## (010)-oriented MoDyB4 surface in Pbam, top layer B, then B and Dy
r²SCAN results
remark: 4f levels left out
theoretical surface band gap: 0.00 eV

## suredaite (SnPbS3), (001) surface plane, top layer S, then Pb
r2SCAN+rVV10 results
theoretical surface band gap: 1.20 eV

## Gd2Ti2O7 in C2/m, (010) surface, ending in Gd over 2 O
r²SCAN results
theoretical surface band gap: 4.07 eV

## (10-1)-oriented TaTmSr2O6 surface in P2_1/c, top layer O, then O and O
r²SCAN results
remark: 4f levels left out
theoretical surface band gap: 3.84 eV

## FeC6H2O4N2·2H2O in P-1, (010) surface, ending in H over O, H and O
r2SCAN+rVV10 results
theoretical surface band gap: 0.29 eV

## (0001)-oriented WMnO3 surface in R-3, top layer Mn, then 3 O
r2SCAN+U results
theoretical surface band gap: 1.25 eV

## (101)-oriented Ga2ZnGeN4 surface in I-42m, top layer half a plane of Zn, then N
r²SCAN results
theoretical surface band gap: 0.83 eV

## (11-20)-oriented ordered Mg0.5Zn0.5Te surface in R3m, top layer MgZnTe2, then MgZnTe2
r2SCAN+rVV10 results
theoretical surface band gap: 1.88 eV

## (100)-oriented o-Zr3N4 surface, top layer ZrN, then N
r²SCAN results
theoretical surface band gap: 1.31 eV

## (01-12)-oriented TlBe2BO3F2 surface in R32, top layer F, then Be
r²SCAN results
theoretical surface band gap: 4.56 eV

## (11-20)-oriented phenacite-type Ge3N4 surface, top layer half a plane of N, then Ge
r²SCAN results
theoretical surface band gap: 0.75 eV

## (001)-oriented scheelite-type ZrGeO4 surface, top layer 2 O, then ZrGe
r²SCAN results
theoretical surface band gap: 4.49 eV

## (103)-oriented anti-K2NiF4-type Ca4P2O surface, top layer half a plane of Ca, then P
r²SCAN results
theoretical surface band gap: 1.05 eV

## (111)-oriented PdPb2Br6 surface in P2_1/c, top layer Br, then Br and Br
r2SCAN+rVV10 results
theoretical surface band gap: 1.19 eV

## (311)-oriented B1 CrN surface, top layer half a plane of N, then Cr
r²SCAN results
theoretical surface band gap: 0.08 eV

## (001)-oriented Ga2Ba3N4 surface in Pnna, top layer 3 Ba, then 2 N
r²SCAN results
theoretical surface band gap: 1.14 eV

## ZrSe3 in P21/m, (10-1) surface, ending in half a plane of Se over Zr, half a plane of Se and Se
r2SCAN+rVV10 results
theoretical surface band gap: 0.61 eV

## (100)-oriented Al2SrO4 surface in P2_1, top layer O, then 2 O
r²SCAN results
theoretical surface band gap: 3.31 eV

## gahnite (Al2ZnO4), (110) surface plane, top layer half a plane of Al, then O
r²SCAN results
theoretical surface band gap: 2.01 eV

## Ni(OH)2 in P-3m1, (01-13) surface, ending in H (out of NiH2) over O, NiH (out of NiH2) and O
r2SCAN+U+rVV10 results
theoretical surface band gap: 3.18 eV

## (31-1)-oriented La2N2Se surface in C2/c, top layer N, then La
r²SCAN results
theoretical surface band gap: 0.86 eV

## (10-1)-oriented ScBiS3 surface in P2_1/m, top layer S, then ScS
r2SCAN+rVV10 results
theoretical surface band gap: 1.34 eV

## Ca2Mg2As3 in C2/m, (010) surface, ending in Ca2Mg2As3 over Ca2Mg2As3
r²SCAN results
theoretical surface band gap: 0.48 eV

## (0001)-oriented 1T-ZrSe2 surface in P-3m1, top layer Se, then Zr
r2SCAN+rVV10 results
theoretical surface band gap: 0.59 eV